Simulation summary

PBE0@PBE run on tetragonal Rb5PI2 [P4/mmm, #123], at 1 GPa finished: calculated band gap E_g = 2.10 eV
r²SCAN run on V8CN [P4/mmm], at 9 GPa finished: density of states within about 0.2 eV of the Fermi energy = 1.151 states/eV per atom
LDA run on ordered InTe0.5Se0.5, two-dimensional (2D) nanosheet, +2% uniaxial strain in its plane, at right angles to a shortest lattice vector finished: strain energy per atom = 2.088 meV/atom, uniaxial stress (tension positive) = 0.958 N/m
optB88-vdW run on orthorhombic Ta2Mo3Co3 [Amm2, #38], at 3 GPa finished: density of states within about 0.2 eV of the Fermi energy = 1.242 states/eV per atom
PBEsol run on tetragonal AuO2 (gold dioxide) [P42/mnm, #136] finished: density of states within about 0.2 eV of the Fermi energy = 0.365 states/eV per atom
r²SCAN run on tetragonal Ga3As2Sb [I-4m2, #119] finished: bulk elastic modulus = 65 GPa
r²SCAN run on BaSrRuTiO6 [F-43m] (remark: doubtful: it includes the strain energy of another functional's geometry) finished: enthalpy of formation = -2.76 eV atom⁻¹
PBEsol run on trigonal Ga2NAs [P3m1, #156], on the lattice of Ga2NP finished: elastic stiffness constant C33 = 253.0 GPa, elastic stiffness constant C44 = 39.74 GPa
PET-OMAD-S (machine-learned potential) run on orthorhombic YGa2N3 [Immm, #71] finished: softest optical mode frequency at q = 0 (negative if unstable) = -216.9 1/cm
PBE+D3(BJ) run on ScNbSe2Te2 [P-6m2] finished: theoretical density = 6.197 g/cm³, avg. NN distance r_NN = 2.728 Å, unit-cell parameter a = 3.739 Å, unit-cell parameter c = 12.20 Å, ⟨d_NN⟩ (Nb site, 6-fold coordination) = 2.802 Å
PBE run on rhombohedral In3ScO6 [R3, #146], on the lattice of In3GaO6 finished: electron effective mass m* = 0.27 m₀
PBEsol run on rhombohedral Li2NbVF6 [R3, #146], +3.38% shear strain between [0001] and [11-20] (remark: doubtful) finished: calculated band gap E_g = 0.37 eV
PBE run on cubic MnAg2Sn [Fm-3m, #225], on the lattice of MnRh2Sn finished: maximum atom-resolved spin moment = 3.658 μ_B
PBE run on FePS3 (iron thiophosphate), two-dimensional (2D) nanosheet finished: magnetic moment = 0.80 μB per atom
LDA run on cubic NdTe (neodymium monotelluride) [Fm-3m, #225] finished: density of states within about 0.2 eV of the Fermi energy = 2.946 states/eV per atom, mean carrier speed at the Fermi energy = 0.741 10⁵ m/s, spin polarization near the Fermi level = 93.42 %, maximum atom-resolved spin moment = 3.873 μ_B; vs measured: ordered moment = 1.1 μB (cubic, for Nd, 4.2 K)
MACE-MPA-0 (machine-learned potential) run on orthorhombic BiSbO2Se2 [Cmmm, #65] (remark: doubtful: it relaxed to a cell whose proportions differ from the given one's by over 8%) finished: softest optical mode frequency at q = 0 (negative if unstable) = -60.29 1/cm
PBE run on hexagonal WMo2VSe8 [P-6m2, #187], +1.5% biaxial strain in the (0001) plane finished: magnetic moment = 0.07 μB per atom
PBE run on orthorhombic NiCu7 [Cmmm, #65] finished: density of states within about 0.2 eV of the Fermi energy = 0.381 states/eV per atom
GLLB-SC run on Sn2Ge2Se3Te [Pm] finished: calculated lowest direct bandgap = 0.902 eV
PBEsol run on V2HfCN2 [I4/mmm], on the lattice of Zr2HfCN2 finished: magnetic moment = 0.42 μB per atom
LDA run on monoclinic Pb2Ge2Se3Te3 [Cm, #8], +1.5% uniaxial strain along [010] finished: density of states within about 0.2 eV of the Fermi energy = 0.501 states/eV per atom, strain energy per atom = 0.803 meV/atom, uniaxial stress (+ tensile, − compressive) = 0.630 GPa
PBE run on cubic CoAl (cobalt monoaluminide) [P213, #198] finished: maximum atom-resolved spin moment = 0.000 μ_B
SCAN run on TaCd3 [Pm-3m] finished: density of states within about 0.2 eV of the Fermi energy = 0.341 states/eV per atom, mean carrier speed at the Fermi energy = 5.752 10⁵ m/s
rigid-ion Morse (force field) run on orthorhombic ordered Sn0.5Ge0.5O2 [Cmmm, #65], +1.5% uniaxial strain along [001] finished: volume = 10.7 Å3/atom